First-principles data

rhombohedral Ga2In3As4P (R3m, No. 160); r2SCAN meta-GGA; density ρ 5.274 g/cm3; average nearest-neighbor distance 2.509 Å; unit-cell parameter a 4.166 Å; c-axis lattice parameter 51.18 Å; ⟨d_NN⟩ (P site, 4-fold coordination) 2.554 Å
cubic zinc (Fm-3m, No. 225); r2SCAN meta-GGA; density ρ 7.603 g/cm3; average nearest-neighbor distance 2.723 Å; unit-cell parameter a 3.851 Å; minimum distance from Zn to any other atom 2.723 Å; vs observed: Zn (hcp, P63/mmc): density = 7.1 g/cm³ (298 K)
monoclinic Zn5CdSSe5 (Pm, No. 6); r2SCAN meta-GGA; density ρ 5.189 g/cm3; average nearest-neighbor distance 2.432 Å; unit-cell parameter a 6.991 Å; b lattice parameter 4.016 Å; c-axis lattice parameter 9.872 Å; β (conventional cell) 90.05 °
trigonal ordered Ga0.5Al0.5N (P3m1, No. 156); DFT (PBEsol); density ρ 4.741 g/cm3; average nearest-neighbor distance 1.909 Å; unit-cell parameter a 3.146 Å; c-axis lattice parameter 5.096 Å; ⟨d_NN⟩ (N site, 4-fold coordination) 1.922 Å
half-Heusler PtTiGe, uniaxially strained by -0.75% along [110]; r2SCAN meta-GGA; density ρ 9.992 g/cm3; average nearest-neighbor distance 2.569 Å; shortest Ge–X distance (X in the first shell) 2.570 Å; maximum distance from Ge to its first-shell neighbors 2.576 Å; mean lateral strain ε_lat 0.239 %
Ti2AgB2 (Cmmm); r2SCAN meta-GGA; density ρ 6.290 g/cm3; average nearest-neighbor distance 2.130 Å; unit-cell parameter a 3.028 Å; b lattice parameter 11.89 Å; c-axis lattice parameter 3.302 Å; ⟨d_NN⟩ (Ag site, 2-fold coordination) 2.548 Å
tetragonal Ta-Nb compound Ta2Nb (P4/nmm, No. 129); r2SCAN meta-GGA; density ρ 13.95 g/cm3; average nearest-neighbor distance 2.858 Å; unit-cell parameter a 3.303 Å; c-axis lattice parameter 9.926 Å; ⟨d_NN⟩ (Nb site, 14-fold coordination) 3.049 Å
orthorhombic AlB3As2P2 (Fmm2, No. 42); HSE06 hybrid DFT; density ρ 3.848 g/cm3; average nearest-neighbor distance 2.061 Å; unit-cell parameter a 6.899 Å; b lattice parameter 6.959 Å; c-axis lattice parameter 9.749 Å; average distance d_avg from B to the 4 nearest atoms 2.062 Å
rock-salt zinc selenide; r2SCAN meta-GGA; density ρ 6.381 g/cm3; average nearest-neighbor distance 2.658 Å; unit-cell parameter a 5.316 Å; ⟨d_NN⟩ (Se site, 6-fold coordination) 2.658 Å; vs observed: ZnSe (F-43m): density = 5.26 g/cm³ (300 K)
monoclinic AuAg2Pt3Ca3Sr3 (C2, No. 5); r2SCAN meta-GGA; density ρ 7.276 g/cm3; average nearest-neighbor distance 2.955 Å; unit-cell parameter a 9.972 Å; b lattice parameter 11.19 Å; c-axis lattice parameter 6.138 Å; β (conventional cell) 113.0 °
monoclinic CaBaSiS4 (P2_1/m, No. 11); r2SCAN meta-GGA; density ρ 3.172 g/cm3; average nearest-neighbor distance 2.360 Å; unit-cell parameter a 6.539 Å; b lattice parameter 6.699 Å; c-axis lattice parameter 8.386 Å; β (conventional cell) 108.0 °
triclinic GaInZnSeS2Te (P1, No. 1); r2SCAN meta-GGA; density ρ 4.731 g/cm3; average nearest-neighbor distance 2.396 Å; unit-cell parameter a 5.780 Å; b lattice parameter 5.784 Å; c-axis lattice parameter 6.680 Å; average distance d_avg from Se to the 3 nearest atoms 2.499 Å